First-principles data

Calculations on an O atom (neighbours Ga at 1.85 Å (which has 4 O), Zn at 1.89 Å (4 O), In at 2.10 Å (5 O)) in a-InGaZnO4 (low density, 5.53 g/cc) (defect-free, melt-quenched sample 3, broadened by 1 eV, energy scale aligned to the experimental peak of ZnO) with r2SCAN with half a core hole (remark: such values missed their lab check; a learned potential made the glass) yield an O K-edge onset energy (σ = 0.25 Mb) of 532.09 eV, a normalized first moment of the O K-edge XAS spectrum over 528–548 eV of 538.95 eV, a position of the 1st of 2 absorption peaks at the O K edge of 535.5 eV and a position of the 2nd of 2 oxygen K-edge absorption peaks of 538.5 eV.